crystal & symmetry & theory & result \\
\hline
AgLi2F3 & P-3m1 & AFQMC on cohesion (with the RPA's size correction) & cohesive energy by AFQMC 3.89 eV per atom; share of the cohesive energy that comes from correlation 31 % \\
OsRuNiBa3O9 & P-3m1 & r²SCAN & formation energy -2.1 eV/atom \\